First-principles data

Cd4S3Se [I4/mmm]; PET-MAD-S 1.6 (machine-learned potential); lowest optical phonon at the zone centre (negative if imaginary) 54.25 cm⁻¹
InScY₂N₄ [Cmmm, #65], under biaxial strain of +2.4% in the (001) plane, other dimensions fixed; r2SCAN; lowest optical phonon at the zone centre (negative if imaginary) -49.34 cm⁻¹
rock-salt BaTe, (001) biaxial strain, ε = +0.75%; PBEsol; lowest optical phonon at the zone centre (negative if imaginary) 90.55 cm⁻¹; mean lattice thermal conductivity at 300 K 7.177 W/(m K); lattice thermal conductivity across the c axis at 300 K 6.876 W/(m K); lattice thermal conductivity along the c axis at 300 K 7.780 W/(m K); mean lattice thermal conductivity at 300 K with a single isotope of each element 7.368 W/(m K)
cubic CdO₂ [Pa-3, #205], (110) biaxial strain, ε = -1.2%; PBEsol; lowest optical phonon at the zone centre (negative if imaginary) 76.68 cm⁻¹; mean electronic relative permittivity 4.545; long-wavelength refractive index (mean over directions) 2.132
AlFe₃V₂ [P4/mmm, #123]; r2SCAN; lowest optical phonon at the zone centre (negative if imaginary) 155.3 cm⁻¹
SnMgO₃ [Cmcm, #63]; HSE06; lowest optical phonon at the zone centre (negative if imaginary) -94.42 cm⁻¹
PbCdRhIr [F-43m, #216]; LDA; lowest optical phonon at the zone centre (negative if imaginary) 117.4 cm⁻¹
NiCu₃Ru₄P₄ [P-43m, #215], same cell size and shape as Ru₄NiPd₃P₄; SevenNet-0 (machine-learned potential); lowest optical phonon at the zone centre (negative if imaginary) 42.54 cm⁻¹
FeAuF6 [R-3]; PBEsol; lowest optical phonon at the zone centre (negative if imaginary) 71.51 cm⁻¹
NaAgHgGeSSe3 [P1]; HSE06; lowest optical phonon at the zone centre (negative if imaginary) 27.62 cm⁻¹
AlIn₃P₂As₂ [P3m1, #156]; PBEsol; lowest optical phonon at the zone centre (negative if imaginary) 36.11 cm⁻¹
InMgLiO₃ [Imm2, #44]; MACE-MPA-0+D3(BJ) (machine-learned potential); lowest optical phonon at the zone centre (negative if imaginary) 164.2 cm⁻¹
TiSnO₃ [P2₁/m, #11], (010) biaxial strain, ε = +1.2%; rVV10; lowest optical phonon at the zone centre (negative if imaginary) 51.45 cm⁻¹
Sc₄As₃Se [Pm-3m, #221]; HSE06; lowest optical phonon at the zone centre (negative if imaginary) 105.4 cm⁻¹
Al₂Se₃ [Cc, #9]; PBEsol; lowest optical phonon at the zone centre (negative if imaginary) 47.78 cm⁻¹; mean electronic relative permittivity 6.336; long-wavelength refractive index (mean over directions) 2.517
Fe₃YLa₂Si₆ [C2/m, #12], under +3.38% shear between [100] and [010]; PBEsol; lowest optical phonon at the zone centre (negative if imaginary) 104.3 cm⁻¹